Computed values

| crystal | case | method | remark | surface energy (mean of both faces) [J m-2] | ΔE vs. bulk monoclinic (P21/c) [meV per cation] | E_rel of the parent crystal (reference: bulk monoclinic P21/c) [meV per cation] | absolute vacuum-level difference between the two surfaces [eV] |
|---|---|---|---|---|---|---|---|
| antipolar o-ZrO2 (100) film (Pbca, freestanding, 2 cation layers thick) | hkl relative to a 10.1 Å × 5.3 Å × 5.1 Å cell, unpassivated | HSE06 on r2SCAN+rVV10 geometries | not checked against measurements | 1.6 | 1378.2 | 55.1 | 0.00 |